Within r²SCAN+rVV10, a free-standing (100) film of 6 cation layers cut from β (C2/m) Ga2O3 (indexed on a 12.2 × 3.0 × 5.8 Å cell, 2×1 cell, bare, doped with 2 Mg for Ga and 1 O vacancy per 35 Å² cell, dopants in the second cation layer) (remark: not checked against measurements) is found to have a solution energy (taking up rock-salt MgO and giving off β-Ga2O3) of 0.961 eV per Mg and an E_vac offset change vs. undoped film (dopant-side face − far face) of -0.45 eV.